1. orthorhombic Ni₂Co₂Ru₃Fe [#42]: PBEsol+DMFT highest long-lived on-site d-electron moment in the paramagnetic (PM) phase 1.864 Bohr magnetons, largest instantaneous d-electron local moment 2.420 Bohr magnetons